Crystal & Space group & Case & Method & Remark & Result \\
\hline
Al$_{2}$SiO$_{5}$ in the amorphous state & - & reaction Si-O + H2 → Si-H + H-O of one molecule with one Si-O bond, reaction at Si in 4-fold O coordination, cleaving a representative 1.64 Å bond to O that is linked to 1 Si and 2 Al at 128° and 132° to the cleaved bond & transition-state theory on r2SCAN+rVV10 & not checked against measurements; a learned potential made the glass; other bonds change too; may be several orders of magnitude too high; the search is unsure in glasses with a metal; no tunnelling or back reaction & log10 of the rate constant in s⁻¹ (once the molecule is beside the bond, 25 °C) -33.5; log10 of the rate per bond in s⁻¹ (in equilibrium with the gas at 1 bar, 25 °C) -41.9 \\
cubic niobium (Nb) & Im$\bar{3}$m & B–vacancy complex, equilibrated vacancies, P_B$_{2}$H$_{6}$ = P_H$_{2}$ = 1 bar, provided no compound phase forms & r²SCAN & not checked against measurements & log10 of the solubility in B atoms per host atom (100 °C) -10.1; log10 of the solubility in B atoms per host atom (400 °C) -2.2 \\
amorphous InGaZnO4 & - & O atom (bonded to 1 In, 2 Ga and 1 Zn; 3.13 Å from the defect) at an O vacancy holding one H (charge -1; as H on metal; the missing O was bonded to 2 Ga and 1 Zn; nearest metals Ga at 1.5 Å, Ga at 1.5 Å, Zn at 2.0 Å, Zn at 3.8 Å and In at 3.8 Å) & r²SCAN & such values missed their lab check; a learned potential made the glass; metals trap two of the electrons, and in HSE06 such forms are almost never as stable as charge +1 & quadrupole coupling C_Q of ¹⁷O 2.21 MHz; field-gradient asymmetry η 0.42 \\
aminated monoclinic HfO2(001), with 3.8 bridging NH2 and 3.8 bridging OH per nm² & - & band of the scissor of NH2 bonded to two Hf (3 modes per cell) at the reacting site before the step N-H* + HfCl4 → N-HfCl3* + HCl, 1.1 nm² cell & rev-vdW-DF2 & not checked against measurements & infrared intensity (per cell, field normal to the surface) 62 km/mol \\